With r²SCAN+rVV10, we obtain for O-site S in free-standing SnO single layer (remark: a lower bound, as the guest's own compounds aren't counted; not checked against measurements) a zero-charge defect formation energy, tin-rich growth conditions, α phase of sulfur as reference of 0.02 eV and a zero-charge defect formation energy, oxygen-rich growth conditions, α phase of sulfur as reference of 2.65 eV.
Calculations on NH substituting for Se in freestanding monolayer 2H-WSe2 with r²SCAN+rVV10 (remark: not checked against measurements) yield a formation energy when neutral (from N2 gas, H2 gas and solid Se) of -0.33 eV.